DFT results

4L WS₂ with the stacking sequence AbA-CaC-AcA-CaC, stacking listed bottom to top, anions in uppercase
functional: rev-vdW-DF2
remark: not checked against measurements
mean electrostatic potential at layer 2's atoms minus layer 1's (from the bottom): 68.2 mV
mean electrostatic potential at layer 3's atoms minus layer 2's (from the bottom): -0.1 mV
mean electrostatic potential at layer 4's atoms minus layer 3's (from the bottom): -8.1 mV

5L-WSe₂ in the AbA/CaC/AcA/CbC/BcB stacking configuration, stacking listed bottom to top, anions in uppercase
functional: LDA
remark: not checked against measurements
mean electrostatic potential at layer 2's atoms minus layer 1's (from the bottom): 76.6 mV
mean electrostatic potential at layer 3's atoms minus layer 2's (from the bottom): -0.1 mV
mean electrostatic potential at layer 4's atoms minus layer 3's (from the bottom): -62.8 mV
mean electrostatic potential at layer 5's atoms minus layer 4's (from the bottom): -14.3 mV

3-layer stack of BN in Ab Bc Cb stacking, stacking listed bottom to top, anions in uppercase
functional: rev-vdW-DF2
remark: not checked against measurements
mean electrostatic potential at layer 2's atoms minus layer 1's (from the bottom): 159.0 mV
mean electrostatic potential at layer 3's atoms minus layer 2's (from the bottom): -22.6 mV

6-layer stack of H-MoTe2 in AbA BcB AbA BcB AbA BcB stacking, stacking listed bottom to top, anions in uppercase
functional: rev-vdW-DF2 with spin-orbit coupling
remark: not checked against measurements
mean electrostatic potential at layer 2's atoms minus layer 1's (from the bottom): -45.2 mV
mean electrostatic potential at layer 3's atoms minus layer 2's (from the bottom): 51.8 mV
mean electrostatic potential at layer 4's atoms minus layer 3's (from the bottom): -51.8 mV
mean electrostatic potential at layer 5's atoms minus layer 4's (from the bottom): 51.9 mV
mean electrostatic potential at layer 6's atoms minus layer 5's (from the bottom): -62.3 mV

5-layer stack of MoS2 in AbA BaB CbC BaB AbA stacking, stacking listed bottom to top, anions in uppercase
functional: r2SCAN+rVV10
remark: not checked against measurements
mean electrostatic potential at layer 2's atoms minus layer 1's (from the bottom): 8.6 mV
electron transfer upward from layer 1 to layer 2: -0.05 ×10¹² cm⁻²
mean electrostatic potential at layer 3's atoms minus layer 2's (from the bottom): 56.2 mV
electron transfer upward from layer 2 to layer 3: -1.81 ×10¹² cm⁻²
mean electrostatic potential at layer 4's atoms minus layer 3's (from the bottom): -56.2 mV
electron transfer upward from layer 3 to layer 4: 1.81 ×10¹² cm⁻²